| formula | case | functional | remark | result |
|---|---|---|---|---|
| HCHO* decomposition to CH2* + O* over Mo/N-terminated β-Mo2N(001) | - | harmonic transition-state theory on optB88-vdW//rev-vdW-DF2 | the same calculation in rev-vdW-DF2 missed its lab check on barriers | log10 of the forward rate constant in s⁻¹ at 200 °C 3.3; log10 of the forward rate constant in s⁻¹ at 300 °C 5.0; log10 of the forward rate constant in s⁻¹ at 400 °C 6.3; log10 of the reverse rate constant in s⁻¹ at 300 °C, per site at unit coverages -0.4; log10 of the reaction probability per gas-surface collision at 300 °C 0.0 |
| O at the asymmetric 31° grain boundary (-5 -3 4)/(-3 2 1) in θ-CuAl2 | lowest arrangement found, 5.44 solute atoms per nm² | r²SCAN | not checked against measurements; the solute changed the boundary's structure | mean energy of segregation per solute atom from its most stable position in bulk CuAl2 (negative if exothermic) -0.40 eV |